DFT results

NiPTe (P3m1, No. 156) | MS2 | DOS near E_F (about ±0.2 eV) 0.355 states/eV per atom | average electron speed at the Fermi level 7.967 10⁵ m/s
Ca2CuSi (Fm-3m) | DFT-PBEsol | bulk modulus 51 GPa
PdV2SrO8 (P-3, No. 147) | vdW-DF-cx | heat of formation -2.23 eV/atom
MgSn5 (P-62m), +2.25% uniaxial strain along [0001] | DFT-r2SCAN | computed bandgap 0.00 eV
Pt6YSb (P4/mmm, No. 123) | DFT-HSE06 | volume per atom 16.7 Å^3/atom
In2AgCuS4 (I-4, No. 82) | r2SCAN+SOC | heat of formation -0.62 eV/atom
Li2PdAl (F-43m) | DFT-PBEsol | elastic stiffness constant C44 54.31 GPa | ν_H 0.304 | aggregate compressional wave velocity V_P 5.195 km/s | transverse wave speed c_T in a polycrystalline solid 2.754 km/s | θ_D from elastic constants 382.6 K
PdGa (Pm-3m) | DFT-r2SCAN (remark: without LO-TO splitting) | highest Γ-point phonon frequency 149 cm⁻¹
BiPSe2I2 (Pm, No. 6) | N12 | reciprocal of the direction-averaged inverse hole effective mass 0.921 m0
In2ScAlN4 (I4/mmm, No. 139), at 8 GPa | DFT-PBEsol (remark: without LO-TO splitting) | highest Γ-point phonon frequency 623 cm⁻¹
SnZnMg6 (Amm2, No. 38) | DFT-HSE06 | computed bandgap 0.00 eV
Ti5Ag (P-6m2, No. 187) | WC | volume per atom 16.7 Å^3/atom
Cu2BeSiS4 (I-42m, No. 121), +3% biaxial strain in the (100) plane | DFT-HSE06 | computed min. direct gap 2.768 eV
ordered chalcopyrite SnZnP2, at 1 GPa | DFT-HSE06 | computed min. direct gap 1.792 eV [experimental value: SnZnP2 (chalcopyrite, I-42d) at ambient pressure: band gap 1.66 eV (at Γ)]
VBrCl (P3m1, No. 156) | mTASK (remark: not the ground state; doubtful) | CBM effective mass 1.83 m0
Zr2Cu3In2 (R-3m) | BEEF-vdW | volume per atom 19.3 Å^3/atom